DFT results

formula  system  method  remark  log10 uptake rate on Ru(0001) minus log10 uptake rate on SiO₂ at 150 °C  log10 uptake rate on Ru(0001) minus log10 uptake rate on SiO₂ at 250 °C
bare Ru(0001) versus amorphous SiO2 with 4.1 OH per nm²  initial uptake of bis(ethylcyclopentadienyl)ruthenium after the inhibitor (dimethylamino)trimethylsilane (100 Pa; a layer with a one-molecule gap in each cell wherever it stays), precursor at 10 Pa  transition-state theory on optB88-vdW//r2SCAN+rVV10 (no better than guessing on published processes)  r2SCAN+rVV10 missed its lab check on sticking probabilities; first steps on ideal surfaces, not a film's selectivity; one patch of a glass that a learned potential made; the slab has a lower form; this approach missed its lab check on selectivity; uptake on Ru(0001) may be too high; uptake on SiO2 may be too high  24.7  21.4